DFT results

Ga16Al15Si2As31 (P1, #1) by r2SCAN => compression modulus 74 GPa
NaLuW2O8 (I-4, #82) by r2SCAN => compression modulus 92 GPa
ZrTiIn2Si3Te (Cmcm) by r2SCAN+rVV10 => compression modulus 65 GPa
Cu2HgSiTe3Se (Cm, #8) by r2SCAN+rVV10 => compression modulus 59 GPa
ZnAl2GeAs4 (P-42m, #111) by r2SCAN => compression modulus 72 GPa
Ti3Au2C2 (P-3m1, #164) by r2SCAN => compression modulus 170 GPa
Mg2Pt4Si (P4/mmm, #123) by r2SCAN => compression modulus 172 GPa
CsZn4Ga3Al2Te3Se9 (P1, #1) by r2SCAN+rVV10 => compression modulus 39 GPa
Mg3CdV4F16 (Cmm2, #35) by r2SCAN+U => compression modulus 102 GPa
In2AlN3 (I-4m2, #119) by r2SCAN+rVV10 => compression modulus 164 GPa
La2HfN3 (P-3m1, #164) by r2SCAN => compression modulus 169 GPa
BiAlGeO6 (P312) by r2SCAN+rVV10 => compression modulus 206 GPa
beta-V2O5 (P21/m, #11) by r2SCAN+rVV10 => compression modulus 65 GPa; vs experiment: V2O5 (Pmmn): bulk modulus 50 GPa
Ac3Au3Sb4 (I-43d, #220) by r2SCAN => compression modulus 72 GPa
Ni3Ga2Al (P6/mmm) by r2SCAN => compression modulus 147 GPa
Ti3WC3N (Pm-3m, #221) by r2SCAN => compression modulus 309 GPa
ZrCoNiAl (F-43m, #216) by r2SCAN => compression modulus 158 GPa
VW (Cmmm, #65) by r2SCAN => compression modulus 255 GPa
Pb3Se2S (Pmmn, #59) by r2SCAN+rVV10 => compression modulus 56 GPa
Pt2Be (P-3m1, #164) by r2SCAN+rVV10 => compression modulus 225 GPa
Zr4GaSi3 (Cm) by r2SCAN => compression modulus 142 GPa
K2Au3Te3 (R32, #155) by r2SCAN => compression modulus 28 GPa
Ba3Y4O9 (R3, #146) by r2SCAN => compression modulus 112 GPa
Cs2InAlF6 (Fm-3m) by r2SCAN+rVV10 => compression modulus 47 GPa
Sc2ZrGa (P-3m1) by r2SCAN => compression modulus 80 GPa
Pd2AuTl (P4/mmm, #123) by r2SCAN => compression modulus 138 GPa
MgSi(BO3)2 (R-3, #148) by r2SCAN => compression modulus 179 GPa
RaHfN2 (P4/nmm, #129) by r2SCAN+rVV10 => compression modulus 108 GPa
Cd2Al6Te11 (C2, #5) by r2SCAN+rVV10 => compression modulus 33 GPa
Ni4Ge3As (Pm) by PBEsol => compression modulus 148 GPa
NaBa2La2Zn12 (I4/mmm, #139) by r2SCAN => compression modulus 28 GPa
Dy3(SeO3)4F (P63mc, #186) by r2SCAN => compression modulus 57 GPa